- Ca3Ac2Sn3 (P63/mcm): r2SCAN+rVV10 density 5.33 g/cm³, energy above competing phases 51 meV/atom, cohesive energy 3.86 eV/atom, states at Fermi level 0.13 per eV per atom
- LiHCO$_{3}$·H$_{2}$O (P1, #1): r²SCAN density 1.88 g/cm³, energy above competing phases 16 meV/atom, cohesive energy 4.48 eV/atom
- potassium manganese trifluoride (KMnF$_{3}$) (Cmcm, #63): r2SCAN+U density 3.47 g/cm³, energy above competing phases 43 meV/atom [observed: KMnF3 (perovskite, Pm-3m): density 3.42 g/cm³]
- TiFeSi (P$\bar{6}$2m, #189), NM calculation: r²SCAN density 5.72 g/cm³, cohesive energy 5.22 eV/atom, states at Fermi level 0.669 per eV per atom [observed: TiFeSi (ordered Fe2P-type superstructure, orthorhombic, Ima2): density 5.51 g/cm³ (X-ray density)]
- Sc$_{2}$MgGa$_{2}$ (P4/mbm, #127): GGA-PBE density 4.18 g/cm³, energy above competing phases -17 meV/atom, cohesive energy 3.51 eV/atom, states at Fermi level 0.76 per eV per atom
- O3-type NaVS$_{2}$: r²SCAN density 3.19 g/cm³, energy above competing phases -46 meV/atom, cohesive energy 4.24 eV/atom
- Sr$_{2}$CrTaO$_{6}$ (Fm$\bar{3}$m, #225): r2SCAN+U density 6.81 g/cm³, energy above competing phases -61 meV/atom
- LiBaBi (P$\bar{6}$2m, #189): r²SCAN density 5.74 g/cm³, energy above competing phases 54 meV/atom, cohesive energy 2.95 eV/atom
- In$_{2}$SnTe$_{2}$ (R$\bar{3}$m, #166): r2SCAN+rVV10 density 6.46 g/cm³, energy above competing phases 75 meV/atom, cohesive energy 3.03 eV/atom, states at Fermi level 0.17 per eV per atom
- RbNaPtAs$_{2}$ (Cmme, #67): r²SCAN density 4.53 g/cm³, energy above competing phases 70 meV/atom, cohesive energy 3.19 eV/atom
- RhAuBi$_{4}$ (Cm, #8): r²SCAN density 11.98 g/cm³, cohesive energy 3.06 eV/atom, states at Fermi level 0.38 per eV per atom
- LiTiCo2H6 (Fm-3m): r²SCAN density 4.54 g/cm³, cohesive energy 3.18 eV/atom, states at Fermi level 0.26 per eV per atom